First-principles data

With DFT (PBEsol), we obtain for Y5OSe4 (I4/m, no. 87) a B0 of 89 GPa.

Calculations on GaB3NPAs2 (Cm, no. 8) with PBEsol+D3(BJ) yield a calculated lowest direct bandgap of 0.497 eV.